Simulation summary

Calculations on an O atom (bonded to 4 Ga; 3.18 Å from the defect) at interstitial H (charge +1; as a hydroxyl; nearest metals Ga at 2.3 Å, Ga at 2.4 Å, Ga at 2.7 Å, Ga at 2.9 Å and Ga at 3.1 Å) in amorphous Ga-Zn oxide (Ga:Zn = 5:1) with r²SCAN (remark: such values missed their lab check; a learned potential made the glass; the sign means little, as η is near 1) yield a C_Q (e²qQ/h) of ¹⁷O of -2.81 MHz and a quadrupole asymmetry parameter η of 0.95.
With HISS, we obtain for V_O–2H complex near the interface of m-HfO2(001) on a-SiO2 (2.0 Å into the amorphous SiO2 from interface 1) (remark: one site in one model; a metastable level in HSE06; the passivant doesn't stay bonded at the defect; the same calculation in HSE06 missed its lab check) a defect level (+4/+3) measured from the valence band edge of monoclinic HfO2 of 4.52 eV and a defect level (+3/+2) measured from the valence band edge of monoclinic HfO2 of 1.49 eV.
With r²SCAN+rVV10, we obtain for one Ar atom in non-crystalline Y2Si2O7 (at one cell's bottleneck, in a ring of 2 Y, 3 Si and 5 O atoms, centred 1.6 Å from the nearest atom of the undisturbed glass, closest contact Ar to O 2.55 Å, at the transition state) (remark: a learned potential made the glass; bonds of the glass change; a lower path may be missing) a highest harmonic vibrational wavenumber of the guest in the rigid glass of 290 cm^-1 and a rigid-host harmonic frequency ω of guest mode 2 (in descending order of frequency) of 240 cm^-1.
With r²SCAN, we obtain for a Cl interstitial (Cl_{i}) in ZrB2 (zirconium diboride) [P6/mmm] (most stable site, Cl next to 2 B, Cl taken from Cl2 gas) (remark: not checked against measurements) a solution energy E_sol excluding zero-point energy of 11.02 eV and a zero-point-corrected energy of solution ΔE_sol of 11.10 eV.
Calculations on γ-InSe (R3m) with N on 3.12% of the Se sites (5.3×10²⁰ cm⁻³) (bulk layered crystal, periodic array of neutral dopants, site beside 3 In (in its layer's upper half, along z), at the undoped r2SCAN+rVV10 lattice, site symmetry 3m, no spin-orbit coupling) with r²SCAN on r²SCAN+rVV10 geometries (remark: not checked against measurements; another form is close in energy, and other methods may prefer it; its carriers are neither clearly free nor bound; the valence band edge is ill-defined) yield a change in energy with doping of the lowest level split from the top of the valence band, for minority spin of -0.255 eV, a share of the valence-band-edge spectral weight in its lowest-energy split component (minority spin) of 42 %, a shift of the second-lowest minority-spin VBM-derived level upon doping of 0.289 eV and a spectral weight of the second-lowest VBM-derived level (minority spin) of 54 %.
Calculations on the Hf-H pair (Hf_{La}–H_{i}) in hexagonal lanthanum oxide [P-3m1] (charge -1, spin 1/2, about Cs symmetry, nucleus: La with 7 O at 2.33 to 2.76 Å, 4.07 Å from the atom with the most spin, mean of 2 alike) with HSE (remark: hardly checked against measurements for such a metal; a lower, rearranged state exists; the cell is far too small for this state; the orbital term is left out, and may be large; the isotropic part lacks core polarization) yield an eigenvalue of the ¹³⁹La hyperfine interaction tensor with the smallest absolute value of 11.4 MHz, an intermediate-magnitude principal value of the ¹³⁹La hyperfine tensor of 11.8 MHz and a principal ¹³⁹La hyperfine coupling of largest magnitude of 12.4 MHz.
With HSE, we obtain for V_O with 2 added F near the a-SiO2/a-InGaZnO4 interface (1.2 Å into the amorphous InGaZnO4 from interface 2) (remark: one site in one model; includes a wider rearrangement of the stack; a lower structure may be missing; not checked against measurements) an energy gained by binding 2 separate interstitial F atoms from 5.1 Å into a-InGaZnO4 (positive if bound), EF at the top of the a-InGaZnO4 valence band of 3.25 eV and a BE (positive if bound) vs. 2 separate interstitial F 5.1 Å into a-InGaZnO4, EF at the a-InGaZnO4 gap centre of 3.25 eV.
Calculations on an O atom (bonded to 3 Ga; 3.07 Å from the defect) at an O vacancy holding one H (charge -1; as H on metal; the missing O was bonded to 3 Ga; nearest metals Ga at 1.6 Å, Ga at 1.8 Å, Ga at 2.5 Å, Ga at 3.4 Å and Ga at 3.6 Å) in amorphous InGaO_x (In/Ga = 1/5) with r²SCAN (remark: such values missed their lab check; a learned potential made the glass; metals trap two of the electrons, and in HSE06 such forms are almost never as stable as charge +1) yield a C_Q (e²qQ/h) of ¹⁷O of 4.96 MHz and a quadrupole asymmetry parameter η of 0.13.
Calculations on polar orthorhombic Pca2₁ HfO2 with an O vacancy at the 180° domain wall on (010) (with the tetragonal pattern kept and the polar layers in register, at -2% biaxial strain across the polar axis, charge +2, defect at (0.25, 0.75, 0.25) of the non-polar parent's cell, 3-fold O site, one defect per 52 Å² of wall) with r²SCAN on r²SCAN+rVV10 geometries (remark: not checked against measurements; the two domains differ here, though by symmetry they shouldn't; the periodic cell distorts the wall's potential step; the wall slides freely from some places; the wall is held partway through a step, so it depends on the defects' spacing; uncorrected for its images' field, which can attract the wall) yield a binding energy between defect and domain wall, Eb > 0 for attraction of 0.690 eV.
Calculations on thermal ALD of ZrSi2 on Si-terminated ZrSi2(021) (axes c < a < b) from ZrBr4, then Si3H8 (doses: 10 Pa for 2 s then 100 Pa for 10 s, with 5 s purges) with a mean-field microkinetic model on RPBE//rev-vdW-DF2 (worse than guessing on published processes) (remark: this model missed its lab check; some by-products' volatility is assumed; no growth of ZrSi2; that may be false, as this functional puts deposition too far uphill) yield a net growth per cycle (GPC) of Si at 400 °C of 0.00 atoms/nm² and a net growth per cycle (GPC) of Zr at 400 °C of 0.00 atoms/nm².
Calculations on a 5-atom Ta cluster on bare ZrN(100) (unreacted with the surface) with r²SCAN+rVV10 (remark: this method missed its lab check; the program warned about an electronic state) yield an energy of the non-flat (heaped or upright) geometry referenced to the flat-lying geometry of -0.11 eV.
Calculations on an N atom (bonded to 2 H and C) of intact adsorbed aniline on bare Pt(111) (coverage 0.94 per nm²) with PBEsol ΔSCF on r²SCAN+rVV10 geometries (remark: not checked against measurements) yield a core-level N 1s binding-energy shift (relative to N bonded to 2 H and C in gaseous aniline, after adding the adsorbate-free surface's work function) of -0.21 eV.
With r²SCAN+rVV10, we obtain for the band of the symmetric N-C stretch of CH3 bonded to N (3 modes per cell) at the reacting site after the step Zn-O-H* + Hf(NMe2)4 → Zn-O-Hf(NMe2)3* + HNMe2 (earlier: ZnMe2 binds at O-H and loses Me as CH4, then H2O replaces the grafted group's Me with OH, releasing CH4) on α-cristobalite SiO2(101) slab bearing 4.9 single silanols (≡Si-OH) per square nanometer of surface (1.6 nm² cell) (remark: such values missed their lab check in r2SCAN+rVV10; the product may have lower forms) a harmonic wave number of the lowest-energy mode in the band of 938 cm^-1, a harmonic wavenumber of the highest mode in the band of 983 cm^-1, a harmonic wavenumber for polarization perpendicular to the surface of 977 cm^-1 and a harmonic wavenumber ν̃ probed by an in-plane electric field of 960 cm^-1.
With LAK on r²SCAN geometries, we obtain for an O atom (bonded to 4 In at 2.10 to 2.26 Å) in a-InGaZnO (In:Ga:Zn = 10:1:1) (defect-free, quenched sample 7) (remark: such values missed their lab check; a learned potential made the glass) a C_Q (e²qQ/h) of ¹⁷O of -2.79 MHz.
With harmonic transition-state theory on r²SCAN+rVV10//rev-vdW-DF2, we obtain for the reaction Co(acac)3* → Co(acac)2* + acac* on Co/Si-terminated CoSi(100) precovered with 2.6 CH3 per nm² (1.56 nm² cell, acac: acetylacetonate) (remark: the same calculation in rev-vdW-DF2 missed its lab check on clean surfaces' barriers; the surface itself rearranges; DFT didn't follow the whole path; an earlier saddle may be higher; the slab's lower magnetic state isn't used; may be too fast, as any rise to the separated fragments isn't counted) a log10 kf(200 °C) in s⁻¹ of -3.5, a log10 kf(300 °C) in s⁻¹ of -0.7 and a log10 kf(400 °C) in s⁻¹ of 1.2.
Calculations on Mn on Si's site at the 30° Shockley partial in Si [Fd-3m] (Burgers vector 1/6⟨112⟩, line along ⟨110⟩, glide plane (111), core structure: glide set, with its core atoms paired along the line, one defect per 15.4 Å of line) with r²SCAN yield a nearest-neighbor distance of Mn in bulk, q = 0 of 2.41 Å, a Löwdin charge of Mn in the bulk, charge state 0 of 0.85 e, a Hirshfeld-projected atomic moment of manganese in the bulk for defect charge 0 of 3.49 μ_B and a relaxation volume in the bulk, charge state 0 of 2.8 Å³.